DFT results

Ba3AuO4 [I4/mmm]; r2SCAN+rVV10; magnetic moment: 0.0 μB per atom
LiMg2Cd2AlTe6 [C2]; HSE06+D3; magnetic moment: 0.0 μB per atom
HfSn2O6 [Pmma]; DFT-r2SCAN; magnetic moment: 0.0 μB per atom
BiPd3Te3 [P3m1]; r2SCAN+rVV10; magnetic moment: 0.0 μB per atom
NaLiHfGeO5 [P21]; r2SCAN+rVV10; magnetic moment: 0.0 μB per atom
NaSrGaO3 [Cc]; DFT-r2SCAN; magnetic moment: 0.0 μB per atom
Li3Sc2Ir3 [P4/mmm]; DFT-r2SCAN; magnetic moment: 0.0 μB per atom
Mg8Cd7Zn16SnTe32 [P-42m]; HSEsol; magnetic moment: 0.0 μB per atom
W7Ge [P4/mmm]; DFT-r2SCAN; magnetic moment: 0.0 μB per atom
Ag2MnWO6 [P-31c]; HSE06+D3; magnetic moment: 0.0 μB per atom
Mg3W4(OH)S8Cl5 [P3]; DFT-r2SCAN; magnetic moment: 0.0 μB per atom
CoMn3MoN5 [Cmc21]; DFT-r2SCAN; magnetic moment: 0.0 μB per atom
Sr16BeCr7W8O48 [C2]; r2SCAN+U; magnetic moment: 0.2 μB per atom
La6Rh5 [P-31m]; DFT (LDA); magnetic moment: 0.0 μB per atom
AgAu2TaTe4 [P3m1]; r2SCAN+rVV10; magnetic moment: 0.0 μB per atom
BaLa2Co5NiSi6 [I-4m2]; DFT-r2SCAN (remark: the magnetic order is undecided); magnetic moment: 0.0 μB per atom
Rb3Mg4Au3Sb2O12 [C2/m]; DFT-r2SCAN; magnetic moment: 0.0 μB per atom
Mg2HfZr4TiN8 [C2/m]; DFT-r2SCAN; magnetic moment: 0.0 μB per atom
Hf4N5 [I4/m]; DFT-r2SCAN; magnetic moment: 0.0 μB per atom
Nb7C6 [R-3m]; DFT-r2SCAN; magnetic moment: 0.0 μB per atom
Pr8O7Br8 [P-4m2]; r2SCAN+rVV10 (remark: 4f moments left out); magnetic moment: 0.0 μB per atom
Na4Al3HSi3O14 [Cc]; DFT-r2SCAN; magnetic moment: 0.0 μB per atom
Cs3K(SO4)Te [P21/m]; DFT-HSE06; magnetic moment: 0.0 μB per atom
Ra2ZrTaO6 [P63/mmc]; DFT-r2SCAN; magnetic moment: 0.0 μB per atom